Computed values

Ga vacancy near the interface of SiO2 on the polar faces of Al0.25Ga0.75N, 5.8 Å into the Al0.25Ga0.75N from interface 1, the metal face, (0001), of Al0.25Ga0.75N against SiO2, at a site bonded to 4 N
functional: r2SCAN
remark: one site in one model; a metastable level in HSE06; the defect moves or rebonds away from this site; includes a wider rearrangement of the stack; not converged with the cell's size; an unsure charge correction; the same calculation in HSE06 missed its lab check
(+3/+2) charge transition level above the VBM of Al0.25Ga0.75N: 0.72 eV